First-principles data

| formula | space group | case | functional | remark | ²⁷Al isotropic hyperfine coupling constant [MHz] | b(²⁷Al) = (A∥ − A_iso)/2 [MHz] |
|---|---|---|---|---|---|---|
| wurtzite AlN | P63mc | Ge_Al–Vac_Al center, charge 0, spin 1, about C1 symmetry, nucleus: Al with 4 N at 1.87 to 1.92 Å, 4.59 Å from the atom with the most spin | PBEsol on HSE06 geometries | the isotropic part lacks core polarization | -10.7 | 0.37 |